crystal  case  functional  remark  result
O₂CH-loss channel giving rearranged [Al(O₂CH)₂]⁻ in gas-phase DEA to Al(O₂CH)₃  -  PBE0-D3(BJ)//ωB97X-D3(BJ)  not checked against measurements  thermochemical threshold energy at 0 K 4.23 eV
(111)-oriented bixbyite In₂O₃ with a bare surface  surface O atom (bonded to In, and to Mo of the adsorbate; 1.0 Å above the adsorbate-free surface's top heavy atom) beside reacted MoO2Cl2 (split into ClMoO2 (on In and O) and Cl (on In)), coverage = 0.56/nm2  r2SCAN+rVV10  other products may be lower  bond length O-In 2.29 Å; bond length O-Mo (to the adsorbate) 1.74 Å
gaseous WO3⁻  doublet, anion of: tungsten trioxide  ωB97X-D3(BJ)  -  Hirshfeld charge on the W atom 0.49 e; Hirshfeld charge on each O atom -0.50 e; Hirshfeld spin population on the W atom 1.00; Hirshfeld spin population on each O atom 0.00
the gas-phase ion-pair formation e⁻ + W(CO)2(NH3) → W(CO)2⁻ + NH3⁺ + e⁻  -  r2SCAN-D4//ωB97X-D3(BJ)  not checked against measurements  thermochemical threshold energy at 0 K 9.74 eV